Simulation summary

Calculations on SnTe2Se in Cmcm with r²SCAN+rVV10 yield a volume per atom of 30.5 Å³ per atom. With r²SCAN+rVV10, we obtain for C14H20O8 in C2 a m*_DOS (electrons) of 14 m₀, an effective conduction band density of states (300 K) of 1.3e+21 per cm³, a splitting between the lowest and second-lowest conduction bands of 0.10 eV, a hole eff. mass of 8.1 m₀, an effective hole mass for density of states calculations of 11 m₀ and an effective density of states for holes at T = 300 K of 8.6e+20 per cm³. With HSE06, we obtain for RbFeCrF6 in C2 a computed band-gap energy of 3.51 eV. With r2SCAN, we obtain for Li10N3Cl in P-6m2 a computed band-gap energy of 1.94 eV. Calculations on W2Nb2Ta in #63 with r2SCAN yield a K_0 of 230 GPa. Calculations on Ti3Mn2Cu in P4/mmm with r2SCAN yield an absorptive part of the interband relative permittivity at 0.5 eV of 57, an absorptive part of the interband relative permittivity at 0.75 eV of 40, an absorptive part of the interband relative permittivity at 1 eV of 26, an absorptive part of the interband relative permittivity at 1.25 eV of 22, an absorptive part of the interband relative permittivity at 1.5 eV of 18 and an absorptive part of the interband relative permittivity at 2 eV of 13. Calculations on V4O7F5 in P1 with r²SCAN+U yield a valence-band separation E_v1 − E_v2 within the VBM spin channel of 1.30 eV. Calculations on Ga4BaSb2O12 in #87 with r2SCAN yield an average Bader volume of Ba of 25.8 Å^3, an average Bader volume of Ga of 7.0 Å^3, an average Bader volume of Sb of 8.9 Å^3 and an average Bader volume of O of 13.0 Å^3.